Formula	Symmetry	System	Theory	Remark	Result	observed
ordered Ti0.5Zr0.5N	No. 187	+1% isotropic strain within the (10-10) plane	PET-OMat-S (machine-learned potential)	-	average volume per atom 11.1 Å³ per atom	-
LaSbTe4	No. 187	-	PBE+D3(BJ)	-	average volume per atom 33.6 Å³ per atom	-
Cu2Sb	No. 129	-1.5% isotropic strain within the (001) plane	r2SCAN	-	N(E) within ~0.2 eV of EF 0.279 states/eV per atom; energy difference ΔE with respect to the unstrained lattice 3.325 meV/atom; half-trace of the in-plane stress tensor (compression negative) -2.315 GPa	-
HfWO5	No. 5	+1.2% isotropic strain within the (100) plane	PBEsol	-	computed band gap 2.36 eV	-
GeBi2Sb2Se7	No. 164	-	LDA	-	enthalpy of formation -0.30 eV per atom	-
CrAl5	P6322	-	MACE-MPA-0 (machine-learned potential)	-	single-crystal elastic constant C44 52.73 GPa; Poisson's ratio (Voigt–Reuss–Hill average) 0.253; longitudinal acoustic velocity (polycrystalline average) 6.598 km s⁻¹; transverse wave speed cT in a polycrystalline solid 3.793 km s⁻¹; Debye temperature ΘD from the average sound velocity 512.4 K	-
SrRuO3	No. 140	-	PBEsol	-	lattice constant a 5.483 angstrom; c 7.912 angstrom; theoretical density 6.610 g/cm³; average nearest-neighbor distance 2.085 angstrom	SrRuO3 (orthorhombic, Pnma): density = 6.484 g/cm³
LaGdO3	No. 156	-	PBEsol	-	average volume per atom 14.9 Å³ per atom	-
RbFeBr4	P4/mmm	-	PBEsol	-	average volume per atom 34.0 Å³ per atom	-
Be	No. 194	-0.8% isotropic strain within the (0001) plane	PBE	doubtful; without LO-TO splitting	highest phonon wavenumber at q = 0 (without LO–TO splitting) 799 cm^-1	-
InGaSeTe	No. 46	+2% isotropic strain within the (001) plane	MACE-MPA-0 (machine-learned potential)	-	average volume per atom 30.2 Å³ per atom	-
Mg2Cd2Se3Te	No. 156	-	PBE	-	K0 41 GPa	-
alpha-Al2O3	-	-	PBE	-	lowest Γ-point phonon frequency excluding acoustic modes (imaginary reported as negative) 286.7 cm^-1; average high-frequency dielectric constant 3.261; long-wavelength refractive index n∞ averaged over polarisation directions 1.806; extraordinary minus ordinary refractive index -0.009	electronic permittivity = 3.1 (single crystal, 300 K), refractive index = 1.76 (corundum, average value), size of the birefringence = 0.008 (corundum, ruby and sapphire varieties)
Li2SbNbO6	R-3	-	MACE-MPA-0+D3(BJ) (machine-learned potential)	-	average volume per atom 10.7 Å³ per atom	-
β-SnF2	P212121	-	r2SCAN	-	average electron effective mass 0.65 m₀	-
In3GaSe2S2	P3m1	-1.2% biaxial strain in the (0001) plane	PET-OMat-S+D3(BJ) (machine-learned potential)	-	average volume per atom 26.2 Å³ per atom	-